{"formula": "V3Al", "sg": "Pm-3n", "xc": "HSE03+SOC", "density of states within about 0.4 eV of the Fermi level [states/eV per atom]": 1.225}
{"formula": "CrTiHfN3", "sg": "P3m1, trigonal", "xc": "GGA-PBEsol", "remark": "not the ground state", "density of states within about 0.4 eV of the Fermi level [states/eV per atom]": 0.387, "spin polarisation near the Fermi level [%]": -3.84, "largest spin moment on one atom [μB]": 1.792}